DFT results

HSE06+SOC gives the In0.0625Al0.4375Ga0.5N–AlN heterointerface, strained to AlN (10−10) a band offset CBM(AlN) − CBM(In0.0625Al0.4375Ga0.5N) of 1.01 eV, a calculated bandgap of In0.0625Al0.4375Ga0.5N of 4.04 eV and a calculated bandgap of AlN of 5.64 eV.
a dielectric-dependent hybrid+SOC predicts that the PbTiO3–CaGe0.5Sn0.5O3 heterointerface, strained to NaSbO3 (001) (remark: this method failed a lab check: barrier for electrons) has a band offset CBM(CaSn0.5Ge0.5O3) − CBM(PbTiO3) of 0.757 eV.
HSE06+SOC gives the Ga0.125In0.875As–Al0.625Ga0.375As0.5Sb0.5 heterointerface, strained to In0.375Al0.625As (110) a band offset CBM(Al0.625Ga0.375As0.5Sb0.5) − CBM(In0.875Ga0.125As) of 0.897 eV, a band offset VBM(In0.875Ga0.125As) − VBM(Al0.625Ga0.375As0.5Sb0.5) of 0.0246 eV, a calculated bandgap of Ga0.125In0.875As of 0.418 eV and a calculated bandgap of Al0.625Ga0.375As0.5Sb0.5 of 1.34 eV.
HSE06+SOC gives In0.125Ga0.875As0.25Sb0.75/In0.25Al0.75As0.1875Sb0.8125 on InAs(001) a band offset CBM(In0.25Al0.75As0.1875Sb0.8125) − CBM(In0.125Ga0.875As0.25Sb0.75) of 0.753 eV, a band offset VBM(In0.125Ga0.875As0.25Sb0.75) − VBM(In0.25Al0.75As0.1875Sb0.8125) of 0.283 eV, a calculated bandgap of In0.125Ga0.875As0.25Sb0.75 of 0.344 eV and a calculated bandgap of In0.25Al0.75As0.1875Sb0.8125 of 1.38 eV.